## hexagonal Co3Sc2Si in P63/mmc, nonmagnetic calculation
r2SCAN+rVV10 results
density: 6.19 g/cm³
cohesive energy: 5.19 eV/atom
states at Fermi level: 0.719 per eV per atom

## triclinic MoIr7N16 in P1
HSEsol results
density: 12.91 g/cm³
energy above competing phases: 290 meV/atom

## cubic TaSb in P213
r2SCAN results
density: 12.66 g/cm³
energy above competing phases: 223 meV/atom
cohesive energy: 5.23 eV/atom
states at Fermi level: 0.71 per eV per atom

## cubic Ga15Cu32Sc16P in Im-3m
r2SCAN results
density: 6.92 g/cm³
energy above competing phases: 53 meV/atom
cohesive energy: 4.07 eV/atom
states at Fermi level: 0.32 per eV per atom

## tetragonal Sn7Be16ReGe8As32 in P-4
r2SCAN results
density: 5.15 g/cm³
energy above competing phases: 45 meV/atom
cohesive energy: 3.55 eV/atom
states at Fermi level: 0.00 per eV per atom

## tetragonal SmSF in P4/nmm
r2SCAN results
density: 6.47 g/cm³
energy above competing phases: -47 meV/atom
measured: density 6.49 g/cm³ (tetragonal PbFCl type, X-ray density)

## tetragonal CaKAs in P4/nmm
r2SCAN results
density: 2.56 g/cm³
energy above competing phases: -70 meV/atom
cohesive energy: 2.97 eV/atom

## monoclinic NbNdCa2O6 in Pc
HSE06 results
density: 5.13 g/cm³
energy above competing phases: -4 meV/atom

## hexagonal ordered Hf0.25Zr0.75 in P-6m2
r2SCAN results
density: 8.19 g/cm³
cohesive energy: 5.83 eV/atom
states at Fermi level: 0.868 per eV per atom

## tetragonal Cd3Sr5 in I4/mcm
r2SCAN results
density: 4.08 g/cm³
energy above competing phases: 3 meV/atom
cohesive energy: 1.79 eV/atom
states at Fermi level: 0.80 per eV per atom

## orthorhombic ZnHo2S4 in Pnma
r2SCAN results
density: 5.26 g/cm³
energy above competing phases: 16 meV/atom

## Li2InAlS4 in I-4
r2SCAN+rVV10 results
density: 2.81 g/cm³
energy above competing phases: 1 meV/atom
cohesive energy: 4.04 eV/atom

## Sr3Au4Ga4 in Immm
r2SCAN results
density: 8.42 g/cm³
energy above competing phases: 14 meV/atom
cohesive energy: 3.44 eV/atom
states at Fermi level: 0.48 per eV per atom

## orthorhombic ZnNi2Lu2 in Immm
r2SCAN results
density: 10.29 g/cm³
energy above competing phases: -19 meV/atom
cohesive energy: 4.34 eV/atom
states at Fermi level: 0.51 per eV per atom

## orthorhombic NiFe4 in Fmmm
r2SCAN results
density: 8.13 g/cm³
energy above competing phases: 36 meV/atom
cohesive energy: 4.68 eV/atom
states at Fermi level: 0.78 per eV per atom

## hexagonal VZr27Te26 in P-6m2
r2SCAN results
density: 7.40 g/cm³
energy above competing phases: 66 meV/atom
cohesive energy: 4.97 eV/atom
states at Fermi level: 0.21 per eV per atom

## Ba24CoSn7O40 in I-4
r2SCAN results
density: 5.88 g/cm³
energy above competing phases: 82 meV/atom
cohesive energy: 5.17 eV/atom

## Cr3Si-type PtNb3
r2SCAN results
density: 11.38 g/cm³
energy above competing phases: -15 meV/atom
cohesive energy: 6.70 eV/atom
states at Fermi level: 1.36 per eV per atom
measured: density 11.5 g/cm³

## Ca3Al2P4 in C2/c
r2SCAN+rVV10 results
density: 2.50 g/cm³
energy above competing phases: -35 meV/atom
cohesive energy: 4.35 eV/atom
measured: density 2.474 g/cm³ (monoclinic, 200 K, calculated from X-ray cell)

## La9Co2Pb3 in P-3m1
r2SCAN results
density: 7.60 g/cm³
energy above competing phases: 22 meV/atom
cohesive energy: 4.26 eV/atom
states at Fermi level: 0.79 per eV per atom

## ZnPdF6 in R-3
r2SCAN results
density: 4.91 g/cm³
energy above competing phases: -78 meV/atom
cohesive energy: 3.23 eV/atom
measured: density 4.9 g/cm³ (LiSbF6 type, X-ray)

## Ac2Pt4Ge in P21/m
r2SCAN results
density: 13.88 g/cm³
energy above competing phases: 7 meV/atom
cohesive energy: 5.89 eV/atom
states at Fermi level: 0.46 per eV per atom

## tetragonal MgCaSi2As4 in I-4
r2SCAN results
density: 3.64 g/cm³
cohesive energy: 3.58 eV/atom

## orthorhombic Gd2RaO4 in Pnma
r2SCAN results
density: 8.60 g/cm³
energy above competing phases: -6 meV/atom
cohesive energy: 6.39 eV/atom